Computed values

BeZn3SeTe3 [Cm] was studied in HSE06, where its shear modulus (Hill average) equals 27.95 GPa, its Young's modulus (Hill average) equals 71.31 GPa, its Poisson's ratio (Hill average) equals 0.276, its longitudinal speed of sound in a polycrystal equals 4.101 km/s, its transverse speed of sound in a polycrystal equals 2.282 km/s and its elastic Debye temperature equals 256.1 K.
Ag2Cu5 [I4/mmm] was studied in EAM (force field), where its shear modulus (Hill average) equals 44.86 GPa, its Young's modulus (Hill average) equals 121.4 GPa, its elastic constant C11 equals 226.4 GPa, its elastic constant C12 equals 85.89 GPa, its elastic constant C13 equals 123.3 GPa and its elastic constant C33 equals 143.8 GPa.
Ta2MoGa2 [P4/mbm] was studied in PET-OMAD-S (machine-learned potential), where its shear modulus (Hill average) equals 102.2 GPa, its Young's modulus (Hill average) equals 261.2 GPa, its elastic constant C11 equals 292.9 GPa, its elastic constant C12 equals 179.3 GPa, its elastic constant C13 equals 132.6 GPa and its elastic constant C33 equals 291.2 GPa.
Within SevenNet-l3i5 (machine-learned potential), Ti3VN4 [Pm-3m] is found to have a shear modulus (Hill average) of 114.8 GPa, a Young's modulus (Hill average) of 301.9 GPa, a highest zone-centre vibration of the computed cell of 485.0 cm⁻¹, an energy of mixing from TiN and VN in the Fm-3m structure of 40.12 meV/atom, a Poisson's ratio (Hill average) of 0.315 and a longitudinal speed of sound in a polycrystal of 8.794 km/s.
BiInS3 [Cm] was studied in rVV10, where its shear modulus (Hill average) equals 13.07 GPa, its Young's modulus (Hill average) equals 35.28 GPa and its Poisson's ratio (Hill average) equals 0.350.
TaPt4 [I4/m] was studied in SevenNet-0 (machine-learned potential), where its shear modulus (Hill average) equals 40.57 GPa, its Young's modulus (Hill average) equals 115.4 GPa, its elastic constant C11 equals 290.3 GPa, its elastic constant C12 equals 227.8 GPa, its elastic constant C13 equals 231.9 GPa and its elastic constant C33 equals 262.1 GPa.
Within PET-OMAD-S (machine-learned potential), CaLa2Te3 [P-3m1] is found to have a shear modulus (Hill average) of 16.33 GPa, a Young's modulus (Hill average) of 43.99 GPa, an elastic constant C11 of 66.77 GPa, an elastic constant C12 of 28.87 GPa, an elastic constant C13 of 46.09 GPa and an elastic constant C33 of 59.59 GPa.
Within MACE-MPA-0 (machine-learned potential), Mn3Pd7 [C2/m] (remark: not the ground state) is found to have a shear modulus (Hill average) of 53.64 GPa, a Young's modulus (Hill average) of 142.5 GPa, a Poisson's ratio (Hill average) of 0.329, a longitudinal speed of sound in a polycrystal of 4.625 km/s, a transverse speed of sound in a polycrystal of 2.337 km/s and an elastic Debye temperature of 313.6 K.
Rb2KNb3O9 [P3m1] was studied in PBEsol, where its shear modulus (Hill average) equals 36.39 GPa, its Young's modulus (Hill average) equals 98.59 GPa, its elastic constant C11 equals 218.3 GPa, its elastic constant C12 equals 78.84 GPa, its elastic constant C13 equals 51.25 GPa and its elastic constant C33 equals 218.8 GPa.
Within PBEsol, zinc orthosilicate [P-3m1] is found to have a shear modulus (Hill average) of 35.23 GPa, a Young's modulus (Hill average) of 97.45 GPa, an elastic constant C11 of 159.5 GPa and an elastic constant C12 of 124.9 GPa.
Ga4AlSb5 [I-4m2] was studied in PBEsol, where its shear modulus (Hill average) equals 30.91 GPa, its Young's modulus (Hill average) equals 77.42 GPa, its elastic constant C11 equals 98.73 GPa, its elastic constant C12 equals 19.85 GPa and its elastic constant C13 equals 37.75 GPa.
B1 lead monotelluride was studied in LDA, where its shear modulus (Hill average) equals 29.48 GPa, its Young's modulus (Hill average) equals 73.93 GPa, its elastic constant C11 equals 140.9 GPa, its elastic constant C12 equals 4.67 GPa, its elastic constant C44 equals 15.49 GPa and its Poisson's ratio (Hill average) equals 0.254. In the lab, PbTe (Fm-3m) shows a shear modulus of 22 GPa (cubic, polycrystal, 293 K, isotropic average from single-crystal data), a Young's modulus of 54.1 GPa (300 K, from measured sound speeds, ultrasonic pulse-echo), a C11 of 107.95 GPa (altaite, 298 K), a C12 of 8 GPa (cubic), a C44 of 13.4 GPa (NaCl structure, single crystal, 298 K, ultrasonic) and a Poisson's ratio of 0.27 (cubic, 293 K, polycrystal average from single-crystal data).
Within GFN1-xTB (tight binding), Sn4Si4CGe7 [Cm] is found to have a shear modulus (Hill average) of 27.19 GPa, a Young's modulus (Hill average) of 71.89 GPa, a Poisson's ratio (Hill average) of 0.322 and a Vickers hardness (empirical estimate) of 4.105 GPa.
Within r2SCAN, Ca4MnHgO6 [C2/m] (remark: doubtful: the cell is unstable against strain in DFT) is found to have a shear modulus (Hill average) of 31.58 GPa, a Young's modulus (Hill average) of 87.24 GPa, a Poisson's ratio (Hill average) of 0.381, a longitudinal speed of sound in a polycrystal of 5.568 km/s, a transverse speed of sound in a polycrystal of 2.438 km/s and an elastic Debye temperature of 345.6 K.
Within PET-OMat-S (machine-learned potential), K2CaBr4 [C2/m] is found to have a shear modulus (Hill average) of 7.12 GPa, a Young's modulus (Hill average) of 17.98 GPa, a Poisson's ratio (Hill average) of 0.262, a longitudinal speed of sound in a polycrystal of 2.753 km/s, a transverse speed of sound in a polycrystal of 1.562 km/s and an elastic Debye temperature of 157.2 K.
Within SevenNet-0 (machine-learned potential), LiFe3C [Pm-3m] is found to have a shear modulus (Hill average) of 71.11 GPa, a Young's modulus (Hill average) of 183.0 GPa, an elastic constant C11 of 338.4 GPa, an elastic constant C12 of 45.53 GPa, an elastic constant C44 of 41.81 GPa and a Poisson's ratio (Hill average) of 0.287.
Within CHGNet 0.3.0 (machine-learned potential), CoCuO3 [R-3] is found to have a shear modulus (Hill average) of 25.27 GPa, a Young's modulus (Hill average) of 71.03 GPa, an elastic constant C11 of 180.7 GPa, an elastic constant C12 of 113.8 GPa, an elastic constant C13 of 97.21 GPa and an elastic constant C33 of 154.4 GPa.
Within PET-OMat-S (machine-learned potential), BaAu2Ga2 [I4/mmm] is found to have a shear modulus (Hill average) of 15.92 GPa, a Young's modulus (Hill average) of 43.61 GPa, an elastic constant C11 of 85.85 GPa, an elastic constant C12 of 44.47 GPa, an elastic constant C13 of 42.75 GPa and an elastic constant C33 of 73.00 GPa.
Within MACE-MPA-0 (machine-learned potential), KIrS2 [R-3m] is found to have a shear modulus (Hill average) of 35.67 GPa, a Young's modulus (Hill average) of 90.68 GPa, an elastic constant C11 of 150.9 GPa, an elastic constant C12 of 41.17 GPa, an elastic constant C13 of 35.14 GPa and an elastic constant C33 of 89.59 GPa.
BaCa3Ru4O12 [Pm] was studied in SevenNet-0 (machine-learned potential), where its shear modulus (Hill average) equals 49.64 GPa, its Young's modulus (Hill average) equals 134.6 GPa, its highest zone-centre vibration of the computed cell equals 517.4 cm⁻¹, its energy of mixing from CaRuO3 and BaRuO3 in the Pnma structure equals 26.98 meV/atom, its Poisson's ratio (Hill average) equals 0.355 and its longitudinal speed of sound in a polycrystal equals 6.186 km/s.
Within SevenNet-0 (machine-learned potential), VRuO3 [P-1] is found to have a shear modulus (Hill average) of 57.05 GPa, a Young's modulus (Hill average) of 156.2 GPa, a Poisson's ratio (Hill average) of 0.369, a longitudinal speed of sound in a polycrystal of 6.631 km/s, a transverse speed of sound in a polycrystal of 3.020 km/s and an elastic Debye temperature of 461.1 K.
Within PET-OMat-S (machine-learned potential), CaAu3Zn3 [P63/m] is found to have a shear modulus (Hill average) of 14.98 GPa, a Young's modulus (Hill average) of 41.76 GPa, an elastic constant C11 of 69.82 GPa, an elastic constant C12 of 55.10 GPa, an elastic constant C13 of 61.02 GPa and an elastic constant C33 of 122.3 GPa.
lanthanum(III) oxide [R-3c] was studied in r2SCAN, where its shear modulus (Hill average) equals 41.91 GPa, its Young's modulus (Hill average) equals 111.2 GPa, its elastic constant C11 equals 212.7 GPa, its elastic constant C12 equals 121.2 GPa, its elastic constant C13 equals 70.38 GPa and its elastic constant C33 equals 105.9 GPa.
CsIO3 [Pmn21] was studied in PBEsol, where its shear modulus (Hill average) equals 15.22 GPa, its Young's modulus (Hill average) equals 37.66 GPa, its Poisson's ratio (Hill average) equals 0.238, its longitudinal speed of sound in a polycrystal equals 2.907 km/s, its transverse speed of sound in a polycrystal equals 1.705 km/s and its elastic Debye temperature equals 209.0 K.
Cu4Zn2Ge2S4Te3Se [P1] was studied in PET-OMAD-S (machine-learned potential), where its shear modulus (Hill average) equals 28.19 GPa, its Young's modulus (Hill average) equals 74.15 GPa, its highest zone-centre vibration of the computed cell equals 337.4 cm⁻¹, its energy of mixing from Cu2ZnGeS2Te2 and Cu2ZnGeS2Se2 in the C2 structure equals 5.742 meV/atom, its Poisson's ratio (Hill average) equals 0.315 and its longitudinal speed of sound in a polycrystal equals 4.387 km/s.
Within MACE-MPA-0 (machine-learned potential), Fe3As [P6_3/mmc] is found to have a shear modulus (Hill average) of 22.27 GPa, a Young's modulus (Hill average) of 62.84 GPa, an elastic constant C11 of 188.5 GPa, an elastic constant C12 of 132.7 GPa, an elastic constant C13 of 62.30 GPa and an elastic constant C33 of 180.7 GPa.
InGa2As2Sb [Imm2] was studied in PBEsol, where its shear modulus (Hill average) equals 31.56 GPa, its Young's modulus (Hill average) equals 80.30 GPa, its Poisson's ratio (Hill average) equals 0.272, its Vickers hardness (empirical estimate) equals 4.765 GPa, its longitudinal speed of sound in a polycrystal equals 4.279 km/s and its transverse speed of sound in a polycrystal equals 2.393 km/s.
Cs4N6BrCl [Cmmm] was studied in PET-MAD-S 1.6 (machine-learned potential), where its shear modulus (Hill average) equals 9.20 GPa, its Young's modulus (Hill average) equals 23.34 GPa, its highest zone-centre vibration of the computed cell equals 2119 cm⁻¹, its energy of mixing from Cs2N3Br and Cs2N3Cl in the P4/mbm structure equals 1.417 meV/atom, its Poisson's ratio (Hill average) equals 0.269 and its longitudinal speed of sound in a polycrystal equals 2.786 km/s.
Pb2CdSnTe4 [R3m] was studied in PBEsol, where its shear modulus (Hill average) equals 19.39 GPa, its Young's modulus (Hill average) equals 51.29 GPa, its elastic constant C11 equals 74.39 GPa, its elastic constant C12 equals 33.46 GPa, its elastic constant C13 equals 38.20 GPa and its elastic constant C33 equals 65.06 GPa.
Ga6Al4As5P3Sb2 [C2] was studied in MACE-MPA-0+D3(BJ) (machine-learned potential), where its shear modulus (Hill average) equals 35.05 GPa, its Young's modulus (Hill average) equals 91.40 GPa, its highest zone-centre vibration of the computed cell equals 414.3 cm⁻¹, its energy of mixing from Ga3Al2P4Sb and Ga3Al2As4Sb in the Imm2 structure equals 4.170 meV/atom, its Poisson's ratio (Hill average) equals 0.304 and its Vickers hardness (empirical estimate) equals 5.293 GPa.
Within SevenNet-l3i5 (machine-learned potential), HfZr2Ti2N5 [I4mm] is found to have a shear modulus (Hill average) of 129.4 GPa, a Young's modulus (Hill average) of 332.1 GPa, an elastic constant C11 of 426.5 GPa, an elastic constant C12 of 208.2 GPa, an elastic constant C13 of 138.8 GPa and an elastic constant C33 of 471.6 GPa.
Within PET-OMat-S (machine-learned potential), SrPdNiAl5 [Imm2] is found to have a shear modulus (Hill average) of 42.06 GPa, a Young's modulus (Hill average) of 106.1 GPa, a Poisson's ratio (Hill average) of 0.262, a longitudinal speed of sound in a polycrystal of 5.466 km/s, a transverse speed of sound in a polycrystal of 3.105 km/s and an elastic Debye temperature of 389.0 K.